SrMnCl4 [P2/m] (on the lattice of CaMnCl4) was studied in r2SCAN+rVV10, where its net magnetic moment equals 0.83 μB/atom.
RhCoNi2Ag2 [Cm] was studied in GGA-PBEsol, where its net magnetic moment equals 0.59 μB/atom.
Within GGA-PBEsol, MnRe2O8 [P-3m1] (+0.5% biaxial strain in the (0001) plane) (remark: not the ground state) is found to have a net magnetic moment of 0.45 μB/atom.
Within LDA, WRu [Pm-3m] is found to have a net magnetic moment of 0.00 μB/atom.